Calculated properties

Mo substituting for Si at the coincidence interface of tetragonal MoSi2(110) with Si-terminated 3C-SiC(111), antisite at the most stable site, one per 0.71 nm², 4:9 coincidence cell, 0.1° rotation, SiC strained by -2% and -2.3% by r2SCAN meta-GGA (remark: an idealized interface, with no sites tried inside the SiC) → smallest Mo-C interatomic spacing involving the antisite atom 2.31 angstrom, smallest Mo-Si interatomic spacing involving the antisite atom 2.52 angstrom, nearest-neighbour Mo-Mo distance of the antisite atom 2.66 angstrom, Bader charge of the Mo antisite 0.48 e, m_Hirshfeld(Mo antisite) 0.00 μB, volume of the Voronoi cell centered on the antisite Mo atom 14.2 Å^3